Calculated properties

We ran PBEsol on BaLaAgS3 (space group Cmcm) and found that its lowest optical phonon at the zone centre (negative if imaginary) is 49.07 cm⁻¹, its mean electronic relative permittivity is 6.588 and its long-wavelength refractive index (mean over directions) is 2.567.

We ran PBEsol on NiPtAuTa (space group I-4m2) and found that its volume is 15 Å³ per atom.

We ran vdW-DF on TiHfP (space group P4/nmm) and found that its density of states within about 0.4 eV of the Fermi level is 0.530 states/eV per atom.

When PdTaSi (space group P-62m) is calculated with r²SCAN, the volume is 15 Å³ per atom.

When GaInYLa (space group P4mm) is calculated with vdW-DF3-opt2, the formation energy is -0.6 eV per atom.

When Bi4SnS7 (space group P-3m1) is calculated with vdW-DF-cx, the volume is 25 Å³ per atom.

We ran LDA on Al2NiIr2Zr3Mg (space group Amm2) and found that its volume is 17 Å³ per atom.

We ran HSE06+D3(BJ) on TiSn4S4Se6 (space group P3m1) and found that its calculated band gap is 1.1 eV.

When InN (space group F-43m) (-0.8% biaxial strain in the (001) plane) is calculated with PBEsol on HSE06 bands with spin–orbit coupling, the electron mobility at 300 K (mean over directions) is 10930 cm²/(V s), the electron mobility at 300 K (in the strained plane, on average) is 11250 cm²/(V s), the electron mobility at 300 K (normal to the strained plane) is 10290 cm²/(V s), the hole mobility at 300 K (mean over directions) is 114.7 cm²/(V s), the hole mobility at 300 K (in the strained plane, on average) is 119.6 cm²/(V s) and the hole mobility at 300 K (normal to the strained plane) is 104.7 cm²/(V s). In the lab, unstrained InN (wurtzite, P63mc) shows a hole mobility of 30 cm²/(V s) (300 K). In the lab, unstrained InN (zincblende, F-43m) shows an electron mobility of 220 cm²/(V s) (300 K).

We ran r2SCAN+rVV10 on Hg6S5Se (space group C2/m) and found that its calculated band gap is 0.0 eV.

When ordered AlP0.6As0.2Sb0.2 (space group R3m) is calculated with HISS, the calculated smallest direct gap is 1.793 eV and the hole mass (harmonic mean over directions) is 0.284 m_e.

We ran r2SCAN+D3(BJ) on InSbS3 (space group Cmc21) (-2.4% uniaxial strain along [010]) and found that its longest distance from S to its first shell of neighbours is 2.967 Å and its mean transverse strain is 0.257 %.

We ran LDA on CsHg2GaSe4 (space group I222) (remark: doubtful: it includes the strain energy of another functional's geometry) and found that its formation energy is -0.5 eV per atom.

When ordered ZnSnSb1.5P0.5 (space group C2) is calculated with optB88-vdW (remark: doubtful: it includes the strain energy of another functional's geometry), the energy of mixing from ZnSnP2 and ZnSnSb2 in the I-42d structure is 19.15 meV/atom.

When AlZn3 (space group C2/m) ((010)-plane biaxial strain: +2%) is calculated with HISS (remark: doubtful: the k-mesh, or the interpolation on it, may be too coarse), the energy relative to the unstrained cell is 0.924 meV/atom and the mean in-plane stress, positive in tension is 0.285 GPa.

When Ti2Zr3Al (space group P4/mmm) is calculated with PET-OMat-S (machine-learned potential), the shear modulus (Hill average) is 33.59 GPa, the Young's modulus (Hill average) is 89.75 GPa, the elastic constant C11 is 133.8 GPa, the elastic constant C12 is 63.90 GPa, the elastic constant C13 is 79.50 GPa and the elastic constant C33 is 109.0 GPa.